First-principles data

crystal & space group & system & method & result \\
\hline
rhombohedral CdCl$_{2}$ (cadmium dichloride) & R-3m, rhombohedral & two-dimensional (2D) nanosheet, 1 layer & PBE+D3(BJ) & cleaving energy 0.19 J/m2 \\
monoclinic ordered Mg$_{0.25}$Cd$_{0.25}$Zn$_{0.5}$Te & Cm, monoclinic & (010) face, 8.8 Å film & PBE0@PBE & calculated energy gap 3.34 eV \\